Computed values

formula & symmetry & case & method & remark & average DOS within approximately ±0.4 eV of the Fermi level [states/eV per atom] \\
\hline
Ti$_{3}$NbO$_{8}$ & P2/m & - & rVV10 & doubtful & 0.343 \\
NiAuAg6In4 & Cm & -2% biaxial strain in the (010) plane & rev-vdW-DF2 & - & 0.353 \\
TaMo$_{3}$S$_{8}$ & Imm2 & - & r2SCAN+rVV10 & - & 0.216 \\
312 MAX phase Ti$_{3}$C$_{2}$Ge & - & - & DFT-PBEsol & - & 0.305 \\